{"formula": "InGaZnO4 (amorphous)", "case": "O atom (neighbours Ga at 1.93 Å (which has 4 O), In at 2.16 Å (5 O), In at 2.17 Å (6 O), In at 2.34 Å (6 O); 2.5 Å from the defect) at an O vacancy (charge 0; the missing O was bonded to 3 In and 1 Ga; nearest metals In at 1.8 Å, In at 2.0 Å, In at 2.2 Å, Ga at 2.4 Å and Ga at 3.3 Å), broadening width 1 eV, energies corrected to reproduce the experimental peak in ZnO", "xc": "r²SCAN with a full core hole", "remark": "such values missed their lab check; a learned potential made the glass", "O K-edge absorption threshold (taken at a cross-section of 0.25 Mb) [eV]": 531.89, "center of mass of the O K-edge XAS spectrum between 528 and 548 eV [eV]": 538.44, "energy position of peak 1 of 3 in the O K-edge X-ray absorption near-edge structure [eV]": 534.1, "hν at the 2nd of 3 O K-edge absorption maxima [eV]": 538.2, "energy position of peak 3 of 3 in the O K-edge absorption spectrum [eV]": 540.2}